Within HSE06 (partly with r2SCAN force constants) + T-matrix and Boltzmann transport, the Pd_{C} defect in 3C-SiC (q = +2, n_def = 1 × 10²⁰ cm⁻³, no scattering by free carriers) (remark: the same calculation in r2SCAN missed its lab check on dopants that give free carriers; the defect's scattering is probably a little low; from a small supercell, whose images affect the defect strongly) is found to have an average inverse relaxation time for phonon-defect scattering at 2 THz of 110 ns⁻¹, an average inverse relaxation time for phonon-defect scattering at 3 THz of 14 ns⁻¹, an average inverse relaxation time for phonon-defect scattering at 4 THz of 11 ns⁻¹, an average inverse relaxation time for phonon-defect scattering at 6 THz of 31 ns⁻¹, an average inverse relaxation time for phonon-defect scattering at 8 THz of 100 ns⁻¹ and an average inverse relaxation time for phonon-defect scattering at 12 THz of 130 ns⁻¹.
Within r2SCAN + T-matrix and Boltzmann transport, the Y_{C} defect in diamond (C) (1 × 10²⁰ cm⁻³ neutral defects, each with 1 unpaired spin) (remark: this method missed its lab check; leaves out scattering by the defect's spin or reorientation; rough, as a distortion around the defect is nearly unstable) is found to have an average inverse relaxation time for phonon-defect scattering at 4 THz of 650 ns⁻¹, an average inverse relaxation time for phonon-defect scattering at 6 THz of 430 ns⁻¹, an average inverse relaxation time for phonon-defect scattering at 8 THz of 56 ns⁻¹, an average inverse relaxation time for phonon-defect scattering at 12 THz of 100 ns⁻¹, an average inverse relaxation time for phonon-defect scattering at 16 THz of 180 ns⁻¹ and an average inverse relaxation time for phonon-defect scattering at 24 THz of 150 ns⁻¹.
Within r2SCAN + T-matrix and Boltzmann transport, a vacancy on N's site in wurtzite AlN (P63mc) (charge +1, no free-carrier scattering, 1e20 defects/cm³) (remark: this method missed its lab check on dopants that give free carriers; the defect's scattering is probably a little low; a lower structure may have been missed; this charge state may not be the stable one) is found to have an average inverse relaxation time for phonon-defect scattering at 2 THz of 0.36 ns⁻¹, an average inverse relaxation time for phonon-defect scattering at 3 THz of 2.1 ns⁻¹, an average inverse relaxation time for phonon-defect scattering at 4 THz of 10 ns⁻¹, an average inverse relaxation time for phonon-defect scattering at 6 THz of 120 ns⁻¹, an average inverse relaxation time for phonon-defect scattering at 8 THz of 94 ns⁻¹ and an average inverse relaxation time for phonon-defect scattering at 12 THz of 99 ns⁻¹.
Within HSE06 (partly with r2SCAN force constants) + T-matrix and Boltzmann transport, the S_{P} defect in cubic AlP (q = +1, n_def = 1 × 10²⁰ cm⁻³, no scattering by free carriers) (remark: the same calculation in r2SCAN missed its lab check on dopants that give free carriers; the defect's scattering is probably a little low) is found to have an average inverse relaxation time for phonon-defect scattering at 1 THz of 0.0027 ns⁻¹, an average inverse relaxation time for phonon-defect scattering at 1.5 THz of 0.016 ns⁻¹, an average inverse relaxation time for phonon-defect scattering at 2 THz of 0.062 ns⁻¹, an average inverse relaxation time for phonon-defect scattering at 3 THz of 0.80 ns⁻¹, an average inverse relaxation time for phonon-defect scattering at 4 THz of 4.4 ns⁻¹ and an average inverse relaxation time for phonon-defect scattering at 6 THz of 3.8 ns⁻¹.
Within HSE06 (partly with r2SCAN force constants) + T-matrix and Boltzmann transport, the N_{O} defect in rutile GeO₂ (P4₂/mnm) (1 × 10²⁰ cm⁻³ neutral defects, each with 1 unpaired spin) (remark: the same calculation in r2SCAN missed its lab check; leaves out scattering by the defect's spin or reorientation) is found to have an average inverse relaxation time for phonon-defect scattering at 1.5 THz of 0.026 ns⁻¹, an average inverse relaxation time for phonon-defect scattering at 2 THz of 0.083 ns⁻¹, an average inverse relaxation time for phonon-defect scattering at 3 THz of 0.49 ns⁻¹, an average inverse relaxation time for phonon-defect scattering at 4 THz of 2.8 ns⁻¹, an average inverse relaxation time for phonon-defect scattering at 6 THz of 11 ns⁻¹ and an average inverse relaxation time for phonon-defect scattering at 8 THz of 6.4 ns⁻¹.
Within r2SCAN + T-matrix and Boltzmann transport, the Fe_{Zn} defect in wurtzite ZnO (P6₃mc) (charge state +1, 5 unpaired electrons, free-carrier scattering neglected, defect concentration 1 × 10²⁰ cm⁻³) (remark: this method missed its lab check on dopants that give free carriers; the defect's scattering is probably a little low; leaves out scattering by the defect's spin or reorientation) is found to have an average inverse relaxation time for phonon-defect scattering at 1.5 THz of 0.28 ns⁻¹, an average inverse relaxation time for phonon-defect scattering at 2 THz of 0.94 ns⁻¹, an average inverse relaxation time for phonon-defect scattering at 3 THz of 9.9 ns⁻¹ and an average inverse relaxation time for phonon-defect scattering at 4 THz of 17 ns⁻¹.
Within HSE06 (partly with r2SCAN force constants) + T-matrix and Boltzmann transport, the Fᵢ defect in c-Si (q = -1, n_def = 1 × 10²⁰ cm⁻³, no scattering by free carriers) (remark: the same calculation in r2SCAN missed its lab check on dopants that give free carriers) is found to have an average inverse relaxation time for phonon-defect scattering at 1 THz of 0.042 ns⁻¹, an average inverse relaxation time for phonon-defect scattering at 1.5 THz of 0.26 ns⁻¹, an average inverse relaxation time for phonon-defect scattering at 2 THz of 1.2 ns⁻¹, an average inverse relaxation time for phonon-defect scattering at 3 THz of 170 ns⁻¹, an average inverse relaxation time for phonon-defect scattering at 4 THz of 84 ns⁻¹ and an average inverse relaxation time for phonon-defect scattering at 6 THz of 140 ns⁻¹.
Zn on Sn's site in rutile SnO2 (P42/mnm) (charge -2, no free-carrier scattering, 1e20 defects/cm³) was studied in r2SCAN + T-matrix and Boltzmann transport (remark: this method missed its lab check on dopants that give free carriers; the defect's scattering is probably a little low; the change in the bonds probably reaches beyond the atoms calculated), where its average inverse relaxation time for phonon-defect scattering at 1.5 THz equals 0.82 ns⁻¹, its average inverse relaxation time for phonon-defect scattering at 2 THz equals 2.5 ns⁻¹, its average inverse relaxation time for phonon-defect scattering at 3 THz equals 19 ns⁻¹, its average inverse relaxation time for phonon-defect scattering at 4 THz equals 37 ns⁻¹, its average inverse relaxation time for phonon-defect scattering at 6 THz equals 59 ns⁻¹ and its average inverse relaxation time for phonon-defect scattering at 8 THz equals 80 ns⁻¹.